First-principles data

| Compound | Case | Theory | Remark | Result |
|---|---|---|---|---|
| Ru(0001) (clean surface) | tricarbonyl(2,3-dimethylbutadiene)ruthenium adsorbed on a full inhibitor layer of butanethiol (bound by BuSH → C4H9S* + ½ H2; 5.7 per nm²), cell footprint 1.57 nm² | transition-state theory on optB88-vdW//r2SCAN+rVV10 | not checked against measurements; with estimated vibrations | log10 of the first-order rate constant for molecular desorption in s⁻¹ at 150 °C 12.2 |
| amorphous Al2O3 with 7.2 OH per nm² | dicarbonyl(methylcyclopentadienyl)(nitrosyl)molybdenum adsorbed on a full inhibitor layer of aniline (bound by aniline + OH* → C6H6N* + H2O; 4.5 per nm²), 1.11 nm² cell | transition-state theory on HSE06-D3(BJ)//r2SCAN+rVV10 | not checked against measurements; one patch of a glass that a learned potential made; the slab has a lower form; with estimated vibrations | log10 of the first-order rate constant for molecular desorption in s⁻¹ at 150 °C 11.6; log10 of the first-order rate constant for molecular desorption in s⁻¹ at 250 °C 12.8 |
| W(110) (clean surface) | HfCl4 adsorbed on a full inhibitor layer of iodoethane (bound by EtI → C2H4* + I* + ½ H2; 2.7 per nm²), cell footprint 1.48 nm² | transition-state theory on rev-vdW-DF2//r2SCAN+rVV10 | not checked against measurements; with estimated vibrations | log10 of the first-order rate constant for molecular desorption in s⁻¹ at 150 °C 12.4 |
| clean TiN (100) facet | bis(ethylcyclopentadienyl)ruthenium adsorbed on a full inhibitor layer of pyrrole (bound by pyrrole → C4H4N* + ½ H2; 3.9 per nm²), cell footprint 1.78 nm² | transition-state theory on optB88-vdW//r2SCAN+rVV10 | not checked against measurements; the inhibitors move aside, over an unknown barrier; with estimated vibrations | log10 of the first-order rate constant for molecular desorption in s⁻¹ at 150 °C 10.4; log10 of the first-order rate constant for molecular desorption in s⁻¹ at 250 °C 11.9; log10 of the first-order rate constant for molecular desorption in s⁻¹ at 350 °C 12.9 |
| bare Cu(111) | bis(ethylcyclopentadienyl)ruthenium adsorbed on a full inhibitor layer of 1-octanethiol (bound by OctSH → C8H17S* + ½ H2; 6.1 per nm²), less one molecule per cell,, 1.48 nm² cell | transition-state theory on rev-vdW-DF2//r2SCAN+rVV10 | not checked against measurements; with estimated vibrations | log10 of the first-order rate constant for molecular desorption in s⁻¹ at 150 °C 12.7 |
| a-SiO₂ (4.1 OH/nm²) | tricarbonyl(2,3-dimethylbutadiene)ruthenium adsorbed on a full inhibitor layer of (dimethylamino)trimethylsilane (bound by SiMe3(NMe2) + H* → SiC3H9* + C2H7N; 2.8 per nm²), cell footprint 1.45 nm² | transition-state theory on optB88-vdW//r2SCAN+rVV10 | not checked against measurements; one patch of a glass that a learned potential made; the slab has a lower form; with estimated vibrations | log10 of the first-order rate constant for molecular desorption in s⁻¹ at 150 °C 10.6; log10 of the first-order rate constant for molecular desorption in s⁻¹ at 250 °C 12.1; log10 of the first-order rate constant for molecular desorption in s⁻¹ at 350 °C 13.1 |
| 2×1-reconstructed Si(100) with both atoms of each dimer terminated by one H apiece | PH3 adsorbed, cell footprint 1.18 nm² | transition-state theory on ωB97M-V//r2SCAN+rVV10 | not checked against measurements | log10 of the first-order rate constant for molecular desorption in s⁻¹ at 150 °C 12.3; log10 of the first-order rate constant for molecular desorption in s⁻¹ at 250 °C 12.7; log10 of the first-order rate constant for molecular desorption in s⁻¹ at 350 °C 12.9; log10 of the first-order rate constant for molecular desorption in s⁻¹ at 450 °C 13.1 |
| a-HfO₂ (6.7 OH/nm²) | tetrakis(dimethylamido)hafnium adsorbed on a full inhibitor layer of CF3COOH (bound by CF3COOH + OH* → C2O2F3* + H2O; 4.2 per nm²), less one molecule per cell,, cell footprint 1.19 nm² | transition-state theory on rev-vdW-DF2//r2SCAN+rVV10 | not checked against measurements; one patch of a glass that a learned potential made; with estimated vibrations | log10 of the first-order rate constant for molecular desorption in s⁻¹ at 150 °C 11.9 |
| amorphous Si₃N₄ surface with 4.3 NH₂ nm⁻² and 4.3 NH nm⁻² | bis(ethylcyclopentadienyl)ruthenium adsorbed on a full inhibitor layer of hexafluoroacetylacetone (enol) (bound by Hhfac + NH2* → C5HO2F6* + NH3; 1.7 per nm²), cell footprint 1.16 nm² | transition-state theory on rev-vdW-DF2//r2SCAN+rVV10 | not checked against measurements; one patch of a glass that a learned potential made; the slab has a lower form; with estimated vibrations | log10 of the first-order rate constant for molecular desorption in s⁻¹ at 150 °C 12.8 |